First-principles data

Within DFT-LDA, alpha-CoSn$_{3}$ is found to have a shear modulus of 53 GPa and a Young's modulus of 135 GPa. Experiment gives CoSn3 (phase not stated) a Young's modulus of 98.5 GPa. Within r2SCAN meta-GGA, molybdenum silicide (MoSi) (#198) is found to have an energy of the cheapest swap of two unlike atoms of 2.13 eV. D019 Fe$_{3}$Ga was studied in r2SCAN meta-GGA, where its mean energy of a set of vacancies equals 1.57 eV. orthorhombic perovskite ScCrO$_{3}$ was studied in the spin-polarised Bethe-Salpeter equation (on G0W0's levels from HSE06), where its energy of the lowest d-d exciton by the Bethe-Salpeter equation equals 2.13 eV.